the product complex of the gas-phase abstraction Rh(MeCp)(chd) + O → Rh(cyclo[CH2CHCHCHCHCH])(MeCp) + OH, triplet; chd: 1,3-cyclohexadiene by ωB97X-D3(BJ) => d(C–H) for the bond broken by the reaction 3.69 Å, Mayer bond order for the carbon–hydrogen bond that undergoes cleavage in the reaction 0.00, O-H bond distance (bond that forms during the reaction) 0.96 Å, O-H MBO (bond formed on reaction) 0.96
transition state of the gas-phase abstraction Ir(cod)Cp + OH → Ir(cyclo[CH2CH2CHCHCH2CHCHCH])Cp + H2O, doublet path; cod: 1,5-cyclooctadiene by ωB97X-D3(BJ) => length of the breaking C–H bond 1.18 Å, Mayer bond order for the C-H bond being cleaved 0.74, forming O–H bond length 1.43 Å, Mayer bond order (MBO) of the O–H bond being formed 0.28
reactant complex of the gas-phase abstraction Cu(Me-amd) + NH2 → Cu(CH3NC(CH2)NCH3) + NH3, doublet; Me-amd: N,N'-dimethylacetamidinate by ωB97X-D3(BJ) => d(C–H) for the bond broken by the reaction 1.10 Å, Mayer bond order for the carbon–hydrogen bond that undergoes cleavage in the reaction 0.94, N-H bond distance (bond that forms during the reaction) 6.16 Å, N-H MBO (bond formed on reaction) 0.00
reactant complex of the gas-phase abstraction Rh(EtCp)(cod) + H → Rh(cyclo[C(CHCH3)CHCHCHCH])(cod) + H2, doublet; cod: 1,5-cyclooctadiene by ωB97X-D3(BJ) => d(C–H) for the bond broken by the reaction 1.10 Å, Mayer bond order for the carbon–hydrogen bond that undergoes cleavage in the reaction 0.94, interatomic distance for the H-H bond made in the reaction 3.02 Å, Mayer bond index for the H-H bond formed by the reaction 0.00
reactant complex of the gas-phase abstraction Co(acac)2 + NH2 → Co(CH3C(O)CHC(CH2)O)(acac) + NH3, quintet; acac: acetylacetonate by ωB97X-D3(BJ) => d(C–H) for the bond broken by the reaction 1.10 Å, Mayer bond order for the carbon–hydrogen bond that undergoes cleavage in the reaction 0.95, N-H bond distance (bond that forms during the reaction) 4.44 Å, N-H MBO (bond formed on reaction) 0.00
saddle point for the gas-phase AlH(CH₃)₂ + F → AlH(CH₂)(CH₃) + HF abstraction reaction, doublet PES by ωB97X-D3(BJ) => length of the breaking C–H bond 1.70 Å, Mayer bond order for the C-H bond being cleaved 0.26, forming F–H bond length 1.02 Å, Mayer bond order (MBO) of the F–H bond being formed 0.69